- TaSi$_2$ in P6$_2$22, isolated [10$\bar{1}$0] wire in vacuum, 0.58 nm in diameter,, 15 atoms per repeat, as Ta5Si10, 300 K, current along the wire: RPBE on rescaled r²SCAN geometries (remark: not checked against measurements; partly reconstructed from the ideal cut) ballistic conductance 1.71 G₀, ballistic conductance per cross-sectional area 0.497 ×10¹⁵ S/m², ratio to the bulk's ballistic conductance per area 1.41, ratio to the bulk's conductivity (at the same constant relaxation time) 1.67
- Cu2Al3 in P-3m1, free-standing 0.62 nm diameter [10-10] nanowire, 15 atoms per repeat, as Al9Cu6, 300 K, current along the wire: DFT-r2SCAN (remark: not checked against measurements; magnetic here, unlike the bulk, perhaps spuriously; another spin state competes) ballistic conductance (Fermi level shifted by -0.2 eV) 2.93 G₀, ballistic conductance (Fermi level shifted by -0.1 eV) 2.71 G₀, ballistic conductance (Fermi level shifted by +0.1 eV) 1.46 G₀, ballistic conductance (Fermi level shifted by +0.2 eV) 2.73 G₀
- PtAl2 in Fm-3m, free-standing 0.47 nm diameter [100] nanowire, 6 atoms per repeat, as Al4Pt2, 300 K, current along the wire: RPBE on rescaled r²SCAN geometries (remark: not checked against measurements) ballistic conductance 1.97 G₀, ballistic conductance per cross-sectional area 0.853 ×10¹⁵ S/m², ratio to the bulk's ballistic conductance per area 0.949, ratio to the bulk's conductivity (at the same constant relaxation time) 0.656
- Ta2Si in I4/mcm, free-standing 0.85 nm diameter [001] nanowire, 18 atoms per repeat, as Ta12Si6, 300 K, current along the wire: DFT-r2SCAN (remark: not checked against measurements; magnetic here, unlike the bulk, perhaps spuriously; functionals differ widely on its moments) ballistic conductance 2.63 G₀, ballistic conductance per cross-sectional area 0.356 ×10¹⁵ S/m², ratio to the bulk's ballistic conductance per area 0.687, ratio to the bulk's conductivity (at the same constant relaxation time) 0.390, share of the ballistic conductance in the majority spin channel 22 %
- ScAl in Pm-3m, free-standing 1.36 nm diameter [110] nanowire, 36 atoms per repeat, as Al18Sc18, 300 K, current along the wire: RPBE on rescaled r²SCAN geometries (remark: not checked against measurements; functionals differ widely on its moments) ballistic conductance (Fermi level shifted by -0.2 eV) 3.31 G₀, ballistic conductance (Fermi level shifted by -0.1 eV) 3.42 G₀, ballistic conductance (Fermi level shifted by +0.1 eV) 3.96 G₀, ballistic conductance (Fermi level shifted by +0.2 eV) 4.19 G₀
- Al$_3$Ir in P6$_3$/mmc, isolated [0001] wire in vacuum, 0.63 nm in diameter,, 16 atoms per repeat, as Al12Ir4, 300 K, current along the wire: PBEsol on rescaled r²SCAN geometries (remark: not checked against measurements; partly reconstructed from the ideal cut) ballistic conductance (Fermi level shifted by -0.2 eV) 2.42 G₀, ballistic conductance (Fermi level shifted by -0.1 eV) 2.64 G₀, ballistic conductance (Fermi level shifted by +0.1 eV) 2.57 G₀, ballistic conductance (Fermi level shifted by +0.2 eV) 1.88 G₀
- Ti in P6$_3$/mmc, isolated [2$\bar{1}$$\bar{1}$0] wire in vacuum, 1.03 nm in diameter,, 14 atoms per repeat, 300 K, current along the wire: RPBE on rescaled r²SCAN geometries (remark: not checked against measurements; a lower magnetic state may have been missed) ballistic conductance 8.19 G₀, ballistic conductance per cross-sectional area 0.753 ×10¹⁵ S/m², ratio to the bulk's ballistic conductance per area 1.21, ratio to the bulk's conductivity (at the same constant relaxation time) 0.966, share of the ballistic conductance in the majority spin channel 60 %
- HfSi2 in Cmcm, free-standing 0.41 nm diameter [001] nanowire, 3 atoms per repeat, as HfSi2, 300 K, current along the wire: DFT-r2SCAN (remark: not checked against measurements; magnetic here, unlike the bulk, perhaps spuriously; functionals differ widely on its moments; another spin state competes; very sensitive to the Fermi level) ballistic conductance (Fermi level shifted by -0.2 eV) 1.32 G₀, ballistic conductance (Fermi level shifted by -0.1 eV) 1.26 G₀, ballistic conductance (Fermi level shifted by +0.1 eV) 0.570 G₀, ballistic conductance (Fermi level shifted by +0.2 eV) 0.505 G₀
- TiSi2 in Fddd, free-standing 2.03 nm diameter [100] nanowire, with a the shortest axis and c the longest, 111 atoms per repeat, as Ti37Si74, 300 K, current along the wire: PBEsol on rescaled r²SCAN geometries (remark: not checked against measurements) ballistic conductance (Fermi level shifted by -0.2 eV) 22.0 G₀, ballistic conductance (Fermi level shifted by -0.1 eV) 21.1 G₀, ballistic conductance (Fermi level shifted by +0.1 eV) 20.2 G₀, ballistic conductance (Fermi level shifted by +0.2 eV) 18.9 G₀
- Al2Sc in Fd-3m, free-standing 1.19 nm diameter [110] nanowire, 33 atoms per repeat, as Al22Sc11, 300 K, current along the wire: DFT-r2SCAN (remark: not checked against measurements; magnetic here, unlike the bulk, perhaps spuriously) ballistic conductance (Fermi level shifted by -0.2 eV) 5.76 G₀, ballistic conductance (Fermi level shifted by -0.1 eV) 4.63 G₀, ballistic conductance (Fermi level shifted by +0.1 eV) 2.39 G₀, ballistic conductance (Fermi level shifted by +0.2 eV) 2.48 G₀
- Mo$_3$Al in Pm$\bar{3}$n, isolated [111] wire in vacuum, 0.42 nm in diameter,, 8 atoms per repeat, as Al2Mo6, 300 K, current along the wire: RPBE on rescaled r²SCAN geometries (remark: not checked against measurements; partly reconstructed from the ideal cut) ballistic conductance (Fermi level shifted by -0.2 eV) 1.19 G₀
- Pt$_2$Si in I4/mmm, isolated [001] wire in vacuum, 0.63 nm in diameter,, 12 atoms per repeat, as Pt8Si4, 300 K, current along the wire: RPBE on rescaled r²SCAN geometries (remark: not checked against measurements) ballistic conductance (Fermi level shifted by -0.2 eV) 1.86 G₀, ballistic conductance (Fermi level shifted by -0.1 eV) 2.03 G₀, ballistic conductance (Fermi level shifted by +0.1 eV) 2.66 G₀, ballistic conductance (Fermi level shifted by +0.2 eV) 1.85 G₀
- Mo$_3$Si in Pm$\bar{3}$n, isolated [110] wire in vacuum, 0.64 nm in diameter,, 15 atoms per repeat, as Mo11Si4, 300 K, current along the wire: PBEsol + non-self-consistent spin-orbit coupling on rescaled r²SCAN geometries (remark: not checked against measurements; functionals differ widely on its moments; its moments gain little, and may vanish with more k-points) ballistic conductance 1.98 G₀, ballistic conductance per cross-sectional area 0.490 ×10¹⁵ S/m², ratio to the bulk's ballistic conductance per area 0.642, ratio to the bulk's conductivity (at the same constant relaxation time) 0.170
- TaC in Fm$\bar{3}$m, isolated [100] wire in vacuum, 0.62 nm in diameter,, 12 atoms per repeat, as Ta6C6, 300 K, current along the wire: DFT-r2SCAN (remark: not checked against measurements) ballistic conductance (Fermi level shifted by -0.2 eV) 3.01 G₀, ballistic conductance (Fermi level shifted by -0.1 eV) 3.14 G₀, ballistic conductance (Fermi level shifted by +0.1 eV) 3.53 G₀, ballistic conductance (Fermi level shifted by +0.2 eV) 3.43 G₀
- IrAl in Pm-3m, free-standing 2 nm diameter [111] nanowire, 122 atoms per repeat, as Al61Ir61, 300 K, current along the wire: RPBE on rescaled r²SCAN geometries (remark: not checked against measurements) ballistic conductance (Fermi level shifted by -0.2 eV) 8.52 G₀, ballistic conductance (Fermi level shifted by -0.1 eV) 7.82 G₀, ballistic conductance (Fermi level shifted by +0.1 eV) 12.7 G₀, ballistic conductance (Fermi level shifted by +0.2 eV) 14.5 G₀